DFT results

At the r2SCAN level, NpPt₂Si₂ (space group I4/mmm, #139) shows a calculated density of 12.69 g/cm³, a decomposition energy ΔEd (compound minus competing phases) of 65 meV per atom, an atomization energy per atom of 5.97 eV atom⁻¹ and a N(EF) of 0.42 per eV per atom. According to r2SCAN, LaAlCO (space group P4/nmm, #129) has a calculated density of 5.31 g/cm³, a decomposition energy ΔEd (compound minus competing phases) of 106 meV per atom and an atomization energy per atom of 6.12 eV atom⁻¹. According to PBE, Fe₂Hf₃Ta₂O₁₃ (space group P1, #1) has a calculated density of 7.44 g/cm³, a decomposition energy ΔEd (compound minus competing phases) of 77 meV per atom and an atomization energy per atom of 6.99 eV atom⁻¹. According to r2SCAN+U, Co₃O₄ (space group I4̄, #82) has a calculated density of 4.34 g/cm³ and a decomposition energy ΔEd (compound minus competing phases) of 269 meV per atom. Experimentally, Co3O4 (spinel, Fd-3m) has a density of 6.1 g/cm³. At the r2SCAN+U level, Cs₂FeO₄ (space group C2/m, #12) shows a calculated density of 4.29 g/cm³ and a decomposition energy ΔEd (compound minus competing phases) of 75 meV per atom. According to r2SCAN, V4SnTe (space group I4mm) has a calculated density of 6.81 g/cm³, a decomposition energy ΔEd (compound minus competing phases) of 136 meV per atom, an atomization energy per atom of 4.21 eV atom⁻¹ and a N(EF) of 0.43 per eV per atom. According to r2SCAN, Sr₂MgUO₆ (space group C2/m, #12) has a calculated density of 6.42 g/cm³, a decomposition energy ΔEd (compound minus competing phases) of 14 meV per atom and an atomization energy per atom of 6.08 eV atom⁻¹. At the r2SCAN level, cubic perovskite CsHgF3 (space group Pm-3m) shows a calculated density of 6.72 g/cm³, a decomposition energy ΔEd (compound minus competing phases) of -32 meV per atom and an atomization energy per atom of 2.96 eV atom⁻¹. At the r2SCAN+rVV10 level, PdAu₂Cl₄ (space group P1̄, #2) shows a calculated density of 6.55 g/cm³, a decomposition energy ΔEd (compound minus competing phases) of 21 meV per atom and an atomization energy per atom of 2.94 eV atom⁻¹. At the r2SCAN level, Ba2Cu2PdO5 (space group Cmmm) shows a calculated density of 6.28 g/cm³, an atomization energy per atom of 4.62 eV atom⁻¹ and a N(EF) of 0.084 per eV per atom. According to r2SCAN, TcPt₃ (space group Pm3̄m, #221) has a calculated density of 18.49 g/cm³, an atomization energy per atom of 5.87 eV atom⁻¹ and a N(EF) of 0.87 per eV per atom. At the r2SCAN+rVV10 level, KMnCrTe₂ (space group I4̄m2, #119) shows a calculated density of 4.75 g/cm³, a decomposition energy ΔEd (compound minus competing phases) of 24 meV per atom and an atomization energy per atom of 3.35 eV atom⁻¹. At the r2SCAN level, thortveitite-type Cu₂As₂O₇ shows a calculated density of 4.76 g/cm³, a decomposition energy ΔEd (compound minus competing phases) of 12 meV per atom and an atomization energy per atom of 4.14 eV atom⁻¹. Experiment gives Cu2As2O7 (monoclinic) a density of 4.67 g/cm³. At the r2SCAN+rVV10 level, LaYbAs (space group P4/nmm, #129) shows a calculated density of 8.01 g/cm³, a decomposition energy ΔEd (compound minus competing phases) of 92 meV per atom, an atomization energy per atom of 4.32 eV atom⁻¹ and a N(EF) of 0.81 per eV per atom. According to r2SCAN+U+rVV10, MnAsO₄·H₂O (space group C2/c, #15) has a calculated density of 3.74 g/cm³ and a decomposition energy ΔEd (compound minus competing phases) of -15 meV per atom. At the r2SCAN level, Rb2OsO3 (space group P63/m) shows a calculated density of 4.68 g/cm³ and an atomization energy per atom of 4.45 eV atom⁻¹. According to r2SCAN+rVV10, Fr₂CsTe₂ (space group R3̄m, #166) has a calculated density of 5.36 g/cm³ and a decomposition energy ΔEd (compound minus competing phases) of 35 meV per atom. According to r2SCAN, pyrite FeS₂ (space group Pa3̄, #205) (spin-restricted) has a calculated density of 5.05 g/cm³ and an atomization energy per atom of 4.03 eV atom⁻¹. Experimentally, FeS2 (Pa-3) has a cohesive energy of 3.9802 eV per atom (298.15 K, atomisation enthalpy at 298 K). Experimentally, FeS2 (cubic, Pa-3) has a density of 5.02 g/cm³ (298 K). According to r2SCAN, Mg₆Ni₃Zn (space group P6₃/mmc, #194) (spin-restricted) has a calculated density of 3.87 g/cm³, an atomization energy per atom of 2.60 eV atom⁻¹ and a N(EF) of 0.46 per eV per atom. At the r2SCAN level, MnNiCuSi (space group F4̄3m, #216) shows a calculated density of 7.24 g/cm³, a decomposition energy ΔEd (compound minus competing phases) of 136 meV per atom, an atomization energy per atom of 4.37 eV atom⁻¹ and a N(EF) of 0.32 per eV per atom. At the r2SCAN level, KAlH₄ (space group Cmcm, #63) shows a calculated density of 1.10 g/cm³, a decomposition energy ΔEd (compound minus competing phases) of 19 meV per atom and an atomization energy per atom of 2.55 eV atom⁻¹. Experiment gives KAlH4 (phase not stated) a density of 1.28 g/cm³ (experimental density, tetragonal). According to r2SCAN+rVV10, CsSrSb (space group P4/nmm) has a calculated density of 4.02 g/cm³, a decomposition energy ΔEd (compound minus competing phases) of -48 meV per atom and an atomization energy per atom of 2.84 eV atom⁻¹. At the r2SCAN level, Ag₂Zr₂F₁₁ (space group Cmmm, #65) shows a calculated density of 4.17 g/cm³ and an atomization energy per atom of 4.82 eV atom⁻¹. According to r2SCAN, Cs2Rh3Hg2Pb5 (space group P6/mmm) has a calculated density of 8.76 g/cm³, a decomposition energy ΔEd (compound minus competing phases) of 18 meV per atom, an atomization energy per atom of 2.94 eV atom⁻¹ and a N(EF) of 0.47 per eV per atom. According to r2SCAN, ZrCo₂Be₂ (space group I4/mmm, #139) has a calculated density of 6.32 g/cm³, a decomposition energy ΔEd (compound minus competing phases) of 102 meV per atom, an atomization energy per atom of 4.73 eV atom⁻¹ and a N(EF) of 0.63 per eV per atom. At the r2SCAN+rVV10 level, AlSCl (space group Pmn2₁, #31) shows a calculated density of 2.23 g/cm³ and an atomization energy per atom of 4.23 eV atom⁻¹. In experiments on AlSCl (orthorhombic), the density is 1.87 g/cm³. According to r2SCAN, Pa₂Ru₃Os₂B₄ (space group Fmmm, #69) has a calculated density of 13.10 g/cm³, an atomization energy per atom of 7.12 eV atom⁻¹ and a N(EF) of 0.50 per eV per atom. According to r2SCAN, OsSbP (space group P2₁/c, #14) has a calculated density of 10.53 g/cm³, a decomposition energy ΔEd (compound minus competing phases) of 77 meV per atom and an atomization energy per atom of 4.94 eV atom⁻¹. At the r2SCAN+rVV10 level, BaSr2Cl6 (space group Immm) shows a calculated density of 3.30 g/cm³, a decomposition energy ΔEd (compound minus competing phases) of 20 meV per atom and an atomization energy per atom of 4.50 eV atom⁻¹. According to r2SCAN, ScMnSi (space group P-62m) has a calculated density of 4.30 g/cm³, a decomposition energy ΔEd (compound minus competing phases) of 8 meV per atom, an atomization energy per atom of 4.65 eV atom⁻¹ and a N(EF) of 0.56 per eV per atom. Experimentally, ScMnSi (P-62m) has a density of 4.44 g/cm³ (Fe2P type, X-ray density, X-ray diffraction). At the r2SCAN+U level, NiRhVO₅ (space group C2/c, #15) shows a calculated density of 5.06 g/cm³ and a decomposition energy ΔEd (compound minus competing phases) of 42 meV per atom. At the PBE level, FeBe₂ (space group P6̄2m, #189) shows a calculated density of 4.89 g/cm³, a decomposition energy ΔEd (compound minus competing phases) of 137 meV per atom, an atomization energy per atom of 4.26 eV atom⁻¹ and a N(EF) of 0.23 per eV per atom. In experiments on FeBe2 (P63/mmc), the density is 4.632 g/cm³ (X-ray density).